HSE06+SOC gives hole-type charge carriers in orthorhombic Mg₁₄CdZnO₁₆ in Pmmm, No. 47 a thermopower S with 1e+18 carriers/cm³ at 600 K of 585 μV K⁻¹, a thermopower S with 1e+19 carriers/cm³ at 600 K of 386 μV K⁻¹, a thermopower S with 1e+20 carriers/cm³ at 600 K of 189 μV K⁻¹ and a thermopower S with 1e+21 carriers/cm³ at 600 K of 29 μV K⁻¹.
r2SCAN+SOC predicts that hole-type charge carriers in tetragonal AgCuIn₂S₄ in I4̄, No. 82 (remark: The undoped crystal's own electrons and holes change the coefficient by 10 μV/K or more up to 10¹⁹ per cm³ at 600 K and up to 10¹⁹ at 900 K, and the second set's often at heavier doping and lower temperature too. Those values, of which some even have their sign reversed, hang on the gap, and on giving electrons and holes the same relaxation time. r2SCAN usually makes a gap too narrow. HSE06 gives these bands a gap of 1.26 eV) has a thermopower S with 1e+18 carriers/cm³ at 600 K of 102 μV K⁻¹, a thermopower S with 1e+19 carriers/cm³ at 600 K of 491 μV K⁻¹, a thermopower S with 1e+20 carriers/cm³ at 600 K of 314 μV K⁻¹ and a thermopower S with 1e+21 carriers/cm³ at 600 K of 146 μV K⁻¹.
r2SCAN+SOC predicts that hole-type charge carriers in monoclinic As₂P in C2/m, No. 12 (remark: The undoped crystal's own electrons and holes change the coefficient by 10 μV/K or more up to 10¹⁸ per cm³ at 900 K, and the second set's often at heavier doping and lower temperature too. Those values hang on the gap, and on giving electrons and holes the same relaxation time. r2SCAN usually makes a gap too narrow. HSE06 gives these bands a gap of 1.47 eV) has a thermopower S with 1e+18 carriers/cm³ at 600 K of 631 μV K⁻¹, a thermopower S with 1e+19 carriers/cm³ at 600 K of 434 μV K⁻¹, a thermopower S with 1e+20 carriers/cm³ at 600 K of 242 μV K⁻¹ and a thermopower S with 1e+21 carriers/cm³ at 600 K of 85 μV K⁻¹.
r2SCAN+SOC gives hole-type charge carriers in tetragonal LaCuOTe in P4/nmm, No. 129 a thermopower S with 1e+18 carriers/cm³ at 600 K of 552 μV K⁻¹, a thermopower S with 1e+19 carriers/cm³ at 600 K of 357 μV K⁻¹, a thermopower S with 1e+20 carriers/cm³ at 600 K of 182 μV K⁻¹ and a thermopower S with 1e+21 carriers/cm³ at 600 K of 74 μV K⁻¹.
HSE06+SOC predicts that negative charge carriers (e⁻) in rhombohedral BS has a thermopower S with 1e+18 carriers/cm³ at 600 K of -721 μV K⁻¹, a thermopower S with 1e+19 carriers/cm³ at 600 K of -523 μV K⁻¹, a thermopower S with 1e+20 carriers/cm³ at 600 K of -326 μV K⁻¹ and a thermopower S with 1e+21 carriers/cm³ at 600 K of -138 μV K⁻¹.
HSE06+SOC predicts that hole-type charge carriers in rock-salt ZrC has a thermopower S with 1e+18 carriers/cm³ at 600 K of -15 μV K⁻¹, a thermopower S with 1e+19 carriers/cm³ at 600 K of -15 μV K⁻¹, a thermopower S with 1e+20 carriers/cm³ at 600 K of -15 μV K⁻¹ and a thermopower S with 1e+21 carriers/cm³ at 600 K of -7 μV K⁻¹.
HSE06+SOC predicts that negative charge carriers (e⁻) in monoclinic RhTeCl in C2/m, No. 12 has a thermopower S with 1e+18 carriers/cm³ at 600 K of -693 μV K⁻¹, a thermopower S with 1e+19 carriers/cm³ at 600 K of -495 μV K⁻¹, a thermopower S with 1e+20 carriers/cm³ at 600 K of -301 μV K⁻¹ and a thermopower S with 1e+21 carriers/cm³ at 600 K of -132 μV K⁻¹.
HSE06+SOC predicts that electrons in monoclinic Cu2GeS3 in Cc has a thermopower S with 1e+18 carriers/cm³ at 600 K of -410 μV K⁻¹, a thermopower S with 1e+19 carriers/cm³ at 600 K of -228 μV K⁻¹, a thermopower S with 1e+20 carriers/cm³ at 600 K of -134 μV K⁻¹ and a thermopower S with 1e+21 carriers/cm³ at 600 K of -71 μV K⁻¹.